Computed values

| Compound | Space group | Functional | Result |
|---|---|---|---|
| ordered SrSe0.5S0.5 | R3m, #160 | r2SCAN+SOC | valence spin splitting 0.00 meV; conduction spin splitting 0.00 meV |
| CsBe2ScF8 | R-3, #148 | r2SCAN+SOC | valence spin splitting 0.00 meV; valence spin splitting coefficient α 0.00 eV Å; conduction spin splitting 0.00 meV; conduction spin splitting coefficient α 0.00 eV Å |
| Cs3SrCd2Br9 | P-3m1, #164 | r2SCAN+SOC | valence spin splitting 0.00 meV; valence spin splitting coefficient α 0.00 eV Å; conduction spin splitting 0.00 meV; conduction spin splitting coefficient α 0.00 eV Å |
| Cs2SnF6 | P-3m1, #164 | r2SCAN+SOC | valence spin splitting 0.00 meV; valence spin splitting coefficient α 0.00 eV Å; conduction spin splitting 0.00 meV; conduction spin splitting coefficient α 0.00 eV Å |
| NiSi64 | P-43m, #215 | r2SCAN+SOC | valence spin splitting 0.00 meV; conduction spin splitting 0.00 meV |
| RbLiZn3O4 | Cm, #8 | r2SCAN+SOC | valence spin splitting 0.00 meV; conduction spin splitting 0.00 meV |
| 4H-AlN | - | r2SCAN+SOC | valence spin splitting 0.00 meV; conduction spin splitting 0.00 meV |
| C11H21NO7 | P21, #4 | r2SCAN+SOC | valence spin splitting 0.00 meV; conduction spin splitting 1 meV |
| Sb2S3 | P-1, #2 | r2SCAN+SOC | valence spin splitting 0.00 meV; valence spin splitting coefficient α 0.00 eV Å; conduction spin splitting 0.00 meV; conduction spin splitting coefficient α 0.00 eV Å |
| TlInP2S7 | C2, #5 | r2SCAN+SOC | valence spin splitting 6 meV; conduction spin splitting 15 meV; conduction spin splitting coefficient α 0.25 eV Å |
| YWO4Br | C2/m, #12 | r2SCAN+SOC | valence spin splitting 0.00 meV; valence spin splitting coefficient α 0.00 eV Å; conduction spin splitting 0.00 meV; conduction spin splitting coefficient α 0.00 eV Å |
| Ge2TeI2 | R-3m, #166 | r2SCAN+SOC | valence spin splitting 0.00 meV; valence spin splitting coefficient α 0.00 eV Å; conduction split off energy 0.27 eV; conduction spin splitting 0.00 meV; conduction spin splitting coefficient α 0.00 eV Å |
| Sr2Ti4O9F2 | C2/m, #12 | r2SCAN+SOC | valence spin splitting 0.00 meV; valence spin splitting coefficient α 0.00 eV Å; conduction spin splitting 0.00 meV; conduction spin splitting coefficient α 0.00 eV Å |
| C11H8CdClN3S | P-1, #2 | r2SCAN+SOC | valence spin splitting 0.00 meV; valence spin splitting coefficient α 0.00 eV Å; conduction spin splitting 0.00 meV; conduction spin splitting coefficient α 0.00 eV Å |
| GeO | Imm2, #44 | r2SCAN+SOC | valence spin splitting 2 meV; conduction spin splitting 64 meV |
| FrOCN | Ima2, #46 | r2SCAN+SOC | valence spin splitting 0.00 meV; conduction spin splitting 0.00 meV; conduction spin splitting coefficient α 0.05 eV Å |
| ordered CaBr1.5Cl0.5 | C2/m, #12 | r2SCAN+SOC | valence spin splitting 0.00 meV; valence spin splitting coefficient α 0.00 eV Å; conduction spin splitting 0.00 meV; conduction spin splitting coefficient α 0.00 eV Å |
| Rb2PbI2F2 | I4/mmm, #139 | r2SCAN+SOC | valence spin splitting 0.00 meV; valence spin splitting coefficient α 0.00 eV Å; conduction spin splitting 0.00 meV; conduction spin splitting coefficient α 0.00 eV Å |
| CuPSe4 | C2/c, #15 | r2SCAN+SOC | valence spin splitting 0.00 meV; valence spin splitting coefficient α 0.00 eV Å; conduction spin splitting 0.00 meV; conduction spin splitting coefficient α 0.00 eV Å |
| Cs4Tc6Se13 | C2/c, #15 | r2SCAN+SOC | valence spin splitting 0.00 meV; valence spin splitting coefficient α 0.00 eV Å; conduction spin splitting 0.00 meV; conduction spin splitting coefficient α 0.00 eV Å |
| C20H28NiS6 | P-1 | r2SCAN+SOC | valence spin splitting 0.00 meV; valence spin splitting coefficient α 0.00 eV Å; conduction spin splitting 0.00 meV; conduction spin splitting coefficient α 0.00 eV Å |
| β-MoO3 | P21/c | r2SCAN+SOC | valence spin splitting 0.00 meV; valence spin splitting coefficient α 0.00 eV Å; conduction spin splitting 0.00 meV; conduction spin splitting coefficient α 0.00 eV Å |
| Tl3Mg2Br7 | Cmmm, #65 | r2SCAN+SOC | valence spin splitting 0.00 meV; valence spin splitting coefficient α 0.00 eV Å; conduction spin splitting 0.00 meV; conduction spin splitting coefficient α 0.00 eV Å |
| Na2NiSeS | Cmc21, #36 | r2SCAN+SOC | valence spin splitting 13 meV; valence spin splitting coefficient α 0.13 eV Å; conduction spin splitting 24 meV |
| Na2(NH3)3BC3N3 | Cmc21, #36 | r2SCAN+SOC | valence spin splitting 0.00 meV; conduction spin splitting 0.00 meV |
| Ca4MgF10 | I4/m, #87 | r2SCAN+SOC | valence spin splitting 0.00 meV; valence spin splitting coefficient α 0.00 eV Å; conduction spin splitting 0.00 meV; conduction spin splitting coefficient α 0.00 eV Å |
| Nb(AsF6)F4 | P-1 | r2SCAN+SOC | valence spin splitting 0.00 meV; valence spin splitting coefficient α 0.00 eV Å; conduction spin splitting 0.00 meV; conduction spin splitting coefficient α 0.00 eV Å |
| AcH(CN2) | Cmcm, #63 | r2SCAN+SOC | valence spin splitting 0.00 meV; valence spin splitting coefficient α 0.00 eV Å; conduction spin splitting 0.00 meV; conduction spin splitting coefficient α 0.00 eV Å |
| Nb3SeBr6Cl | P3m1, #156 | r2SCAN+SOC | valence spin splitting 2 meV; conduction spin splitting 5 meV; conduction spin splitting coefficient α 0.05 eV Å |
| KLiCeS3 | P21/m, #11 | r2SCAN+SOC | valence spin splitting 0.00 meV; valence spin splitting coefficient α 0.00 eV Å; conduction spin splitting 0.00 meV; conduction spin splitting coefficient α 0.00 eV Å |
| PbHfV2O8 | P-3m1, #164 | r2SCAN+SOC | valence spin splitting 0.00 meV; valence spin splitting coefficient α 0.00 eV Å; conduction spin splitting 0.00 meV; conduction spin splitting coefficient α 0.00 eV Å |
| Rb6H4Se | Cmcm, #63 | r2SCAN+SOC | valence spin splitting 0.00 meV; valence spin splitting coefficient α 0.00 eV Å; conduction spin splitting 0.00 meV; conduction spin splitting coefficient α 0.00 eV Å |